Computed values

* SnO (tin monoxide), Sb atom occupying a Sn lattice site (Sb(Sn)) in a sheet, 5.56% Sb substitution: GGA-PBEsol DOS within ~0.4 eV of E_F 0.167 states/eV per atom
* BiAuO3 [Ama2]: GGA-PBEsol (remark: doubtful) ΔE_f -0.74 eV atom⁻¹
* AlScLa₂O₆ [R-3, rhombohedral]: GGA-PBE ΔE_f -3.35 eV atom⁻¹
* D019 Fe3Ge [P63/mmc], (0001) surface, 8.3 Å film: DFT-LDA (remark: doubtful: it includes the strain energy of another functional's geometry) surface formation energy 2.09 J/m^2
* RuCo₃ [P6₃/mmc, hexagonal], Fe atom occupying a Ru lattice site (Fe(Ru)), 1 out of 6: GGA-PBEsol unit-cell parameter a 4.996 Å, length of lattice vector c 3.993 Å, ⟨d⟩ from the doped site to its 12 NNs 2.476 Å, ΔV_atom/V_atom -0.835 %
* TiTa₂C₃(001) [Immm, orthorhombic], 9.4-Å-thick slab: WC (remark: doubtful: it includes the strain energy of another functional's geometry) surface formation energy 3.97 J/m^2
* ordered Cs₀.₅Rb₀.₅Cl [P4/mmm, tetragonal], Te atom occupying a Cl lattice site (Te(Cl)), 1 out of 16: PW91 (remark: doubtful: it includes the strain energy of another functional's geometry) substitution energy 3.89 eV
* GeSSe [P3m1], sheet, 1 layer: DFT-LDA energy of cleavage 0.21 J/m^2
* CsAg3S2 [C2/m], (100) surface, 14.6 Å film: GGA-PBEsol average nearest-neighbor distance 2.609 Å, film thickness measured between the outermost atomic centers 14.59 Å, shortest interatomic distance d_min 2.287 Å
* BNbO₄ [I4₁/amd, tetragonal], neutral Nb vacancy (V(Nb)), 36-atom cell, μ_i = μ_i(pure element): DFT-LDA (remark: doubtful: it includes the strain energy of another functional's geometry) ΔE_f 18.13 eV
* BiNbLi₂O₆ [R-3, rhombohedral]: HSE06@PBE calculated E_g 2.81 eV
* InBP2 [R3m], (11-20) surface, 5.4 Å film: GGA-PBEsol calculated E_g 0.19 eV
* CdTeMoO₆ [P-42₁m, tetragonal], isolated sheet, N = 2 layers: r²SCAN+D3(BJ)-ATM electron effective mass m* 1.10 m₀
* Cu₃Li [Pm-3m, cubic]: GGA-PBEsol ΔE_f -0.01 eV atom⁻¹
* NaPd3 [I4/mmm], (100) surface, 7.9 Å film: GGA-PBEsol (remark: doubtful) DOS within ~0.2 eV of E_F 0.893 states/eV per atom
* Mg5Au [R32], Ag substituting for Au, 1 in 4: WC (remark: doubtful) DOS within ~0.4 eV of E_F 0.343 states/eV per atom
* CrSiTe₃ (chromium silicon telluride) [R-3, rhombohedral], isolated sheet, N = 2 layers: rev-vdW-DF2 valence band maximum below the vacuum level 5.18 eV
* Bi₅SbSe₄Te₅ [P3m1, trigonal], I atom occupying a Se lattice site (I(Se)) (site 3 of 4), 8.33% I substitution: r²SCAN+D3(BJ) unit-cell parameter a 4.315 Å, length of lattice vector c 30.18 Å, ⟨d⟩ from the doped site to its 3 NNs 3.222 Å, ΔV_atom/V_atom 2.031 %
* ordered Ba₀.₅Ca₀.₅FCl [P4mm, tetragonal], S atom occupying a Cl lattice site (S(Cl)) (13-fold site), 25% S substitution: PBEsol0 calculated widest gap in the density of states around E_F 2.866 eV, calculated ε(lowest unoccupied) − ε(highest occupied) 2.332 eV, net spin magnetic moment per cell 1 Bohr magnetons, maximum site-projected spin moment 0.448 Bohr magnetons
* ordered Sn₀.₅Ge₀.₅Bi₂Te₄ [Cm, monoclinic], isolated sheet, 1 ML: PBEsol+D3(BJ) (remark: doubtful: it includes the strain energy of another functional's geometry) ΔE_f -0.09 eV atom⁻¹
* Ta₂Zr(100) [I4/mmm, tetragonal], 6.7-Å-thick slab: WC DOS within ~0.2 eV of E_F 1.447 states/eV per atom
* ordered Hf₀.₅Ti₀.₅O₂ [P2₁, monoclinic], neutral O vacancy (V(O)) (site 4 of 4), 24-atom cell, μ_i = μ_i(pure element): GGA-PBEsol ΔE_f 5.22 eV
* RhSi [P21/c], (001) surface, 5.1 Å film: GGA-PBE work function φ 4.57 eV
* ordered InSe₀.₇₅S₀.₂₅ [Cm, monoclinic], isolated sheet, 1 ML: PBE+D3(BJ) (remark: doubtful) E_vac − E_CBM 4.36 eV
* Zr₂YLaO₇ [Imma, orthorhombic]: r²SCAN mass density 5.729 g cm⁻³, average nearest-neighbor distance 2.145 Å, unit-cell parameter a 7.530 Å, b 7.535 Å, length of lattice vector c 10.67 Å, mean interatomic distance between lanthanum and its 8 nearest neighbouring atoms 2.537 Å
* ordered RuP₀.₅Sb₀.₅ [Pmn2₁, orthorhombic]: PET-OMAD-S (machine-learned potential) ΔE_f -0.30 eV atom⁻¹
* GaP (gallium phosphide) [R-3m, rhombohedral], neutral Ga vacancy (V(Ga)), Ga-rich case, periodic cell with 28 atoms: DFT-LDA (remark: doubtful: it includes the strain energy of another functional's geometry) ΔE_f 3.13 eV
* FeI₂ (iron(II) iodide), Ga atom occupying a Fe lattice site (Ga(Fe)) in a sheet, +0.5% in-plane biaxial strain, 14.3% Ga doping: GGA-PBE (remark: not the ground state; doubtful: the average over energy may be far from the value at the Fermi level itself, and can even change the other way) DOS within ~0.4 eV of E_F 0.774 states/eV per atom
* PbSn [Pmma]: PET-OMat-S (machine-learned potential) ΔE_f 0.16 eV atom⁻¹
* Ti₂Hf₂CN₃(11-20) [R-3m, rhombohedral], 4.7-Å-thick slab: optB88-vdW DOS within ~0.2 eV of E_F 0.546 states/eV per atom
* GaSc₂N₃ [I4/mmm, tetragonal]: GGA-PBEsol unit-cell parameter a 3.126 Å, length of lattice vector c 13.15 Å, mass density 5.210 g cm⁻³, average nearest-neighbor distance 2.153 Å, shortest interatomic distance d_min 2.148 Å
* zinc-blende Sn₀.₅Ge₀.₅(110), slab thickness 10.8 Å, H-passivated: MS2 (remark: doubtful: it includes the strain energy of another functional's geometry) surface energy γ relative to the bulk crystal and gas-phase H₂ 0.387 J/m^2